Simulation summary

compound; space group; case; theory; average aluminum–oxygen nearest-neighbour (NN) separation [Å]; average rhodium–oxygen nearest-neighbour (NN) separation [Å]
MgAlRhO4; Fd-3m; random solid solution; DFT-r2SCAN; 1.93; 2.05